rock salt silver chloride [Fm$\bar{3}$m], gold at the silver position (AuAg), 1/16 substitution
functional: DFT-PBEsol
a-axis lattice constant: 5.466 Å
average nearest-neighbor distance at the 6-coordinate dopant site: 2.775 Å
relative change in volume per atom: 1.207 %

Ge$_3$C, (11$\bar{2}$0)-oriented film, roughly 7 angstroms thick
functional: DFT-PBE
a-axis lattice constant: 6.182 Å
unit-cell edge length b: 6.309 Å
mean nearest-neighbour distance: 2.098 Å
z$_{max}$ − z$_{min}$ of the atomic positions: 6.971 Å